First-principles data

| compound | space group | functional | atomic volume [Å^3/atom] |
|---|---|---|---|
| Y3N2 | R-3m | r²SCAN+rVV10 | 18.3 |